Computed values

Crystal, Space group, Functional, Remark, Result
tetragonal MoRuCu, "I4mm, #107", DFT-r2SCAN, doubtful: the cell is unstable against strain in DFT, elastic constant C11 247.8 GPa; elastic constant C12 279.6 GPa; elastic constant C13 192.4 GPa; elastic constant C33 359.4 GPa; elastic constant C44 123.7 GPa
PdAuAg2, P-3m1, MACE-MPA-0 (machine-learned potential), doubtful: the cell is unstable against strain in DFT, elastic constant C11 67.31 GPa; elastic constant C12 86.54 GPa; elastic constant C13 60.78 GPa; elastic constant C33 153.1 GPa; elastic constant C44 31.85 GPa
tetragonal Ba2Ni3PtP8, "P-4m2, #115", SevenNet-l3i5 (machine-learned potential), -, elastic constant C11 104.6 GPa; elastic constant C12 111.3 GPa; elastic constant C13 73.00 GPa; elastic constant C33 130.1 GPa; elastic constant C44 34.77 GPa
CaB2Te4, I4/m, DFT-PBEsol, -, elastic constant C11 47.43 GPa; elastic constant C12 15.45 GPa; elastic constant C13 3.31 GPa; elastic constant C33 84.01 GPa; elastic constant C44 -0.32 GPa
trigonal Co3CuInSb, "P3m1, #156", SevenNet-l3i5 (machine-learned potential), -, elastic constant C11 225.3 GPa; elastic constant C12 143.2 GPa; elastic constant C13 98.21 GPa; elastic constant C33 224.3 GPa; elastic constant C44 19.96 GPa
cubic CuAl, "Pm-3m, #221", DFT-r2SCAN, doubtful: the cell is unstable against strain in DFT, elastic constant C11 126.2 GPa; elastic constant C12 137.0 GPa; elastic constant C44 62.62 GPa
tetragonal KGaTe2, "I-42d, #122", PET-MAD-S 1.6 (machine-learned potential), doubtful: the cell is unstable against strain in DFT, elastic constant C11 48.75 GPa; elastic constant C12 17.83 GPa; elastic constant C13 14.87 GPa; elastic constant C33 18.48 GPa; elastic constant C44 10.91 GPa
Ta3Cu5, P4/mmm, EAM (force field), -, elastic constant C11 175.5 GPa; elastic constant C12 51.60 GPa; elastic constant C13 135.2 GPa; elastic constant C33 200.8 GPa; elastic constant C44 96.60 GPa